* Ni3Tl2Se2 (R-3m, no. 166): r²SCAN (remark: the magnetic order is undecided) largest atomic moment 0.45 μB, magnetisation 0.00 T, size of the spin polarisation at Fermi level 0.0 %, lead of parallel spins over the best other order -2 meV per magnetic atom
* WB2Se3S (Cm, no. 8): HSE calculated least direct gap 1.98 eV